According to PBEsol, Mo₃Ta₄ (space group C2/m, monoclinic) has a resistivity at 300 K of a square wire 8 nm wide, with spin-orbit coupling of 14.3 μΩ cm.
At the PBEsol level, In₃Pt₂ (space group P-3m1, trigonal) shows a resistivity at 300 K of a square wire 8 nm wide, with spin-orbit coupling of 25.0 μΩ cm.
At the PBEsol level, alpha-Ta2C (space group P-3m1) shows a resistivity at 300 K of a square wire 8 nm wide, with spin-orbit coupling of 57.3 μΩ cm.
According to PBEsol, zirconium thallium carbide (Zr₂TlC) (space group P6₃/mmc, hexagonal) has a resistivity at 300 K of a square wire 8 nm wide, with spin-orbit coupling of 23.9 μΩ cm.
At the PBEsol level, LiMg3Pb2 (space group Pn-3m) shows a resistivity at 300 K of a square wire 8 nm wide, with spin-orbit coupling of 72.2 μΩ cm.